First-principles data

## cubic diamond (C), (Va(C)–Si(C)) defect complex, 0 charge state, S = 1, nearly D3d
PBEsol on HSE06 geometries results
remark: such values missed their lab check; not corrected for spin contamination
zero-field splitting D (spin-spin part only): 646 MHz
size of the zero-field splitting E (spin-spin part only): 0.00 MHz